Simulation summary

Within r2SCAN meta-GGA, Ac2ZnHg (space group Fm-3m) (remark: doubtful) is found to have a ⟨vF⟩ of 3.937 10⁵ m/s.
CoNiSnSi (space group P4mm) was studied in GGA-PBE, where its ⟨vF⟩ equals 3.174 10⁵ m/s.
Within GGA-PBE, MgSnSb2 (space group R3m) (on the lattice of MgSnBi2) is found to have a ⟨vF⟩ of 3.211 10⁵ m/s.
Within AM05, TiMoN2 (space group P-3m1) (ε_biax = +1% in the (0001) plane) is found to have a ⟨vF⟩ of 3.270 10⁵ m/s.
hcp Al (space group P63/mmc) was studied in PW91 (remark: doubtful), where its ⟨vF⟩ equals 14.56 10⁵ m/s.
Within LDA+SOC, ThAl2 (space group P6/mmm) (+2.4% [0001] uniaxial strain) (remark: doubtful) is found to have a ⟨vF⟩ of 3.837 10⁵ m/s.
Within optB88-vdW, AuBiO2 (space group P4mm) (lattice fixed to that of AgBiO2) is found to have a ⟨vF⟩ of 2.253 10⁵ m/s.
FePdCo2 (space group P4/mmm) was studied in LDA (VWN) (remark: doubtful), where its ⟨vF⟩ equals 3.085 10⁵ m/s.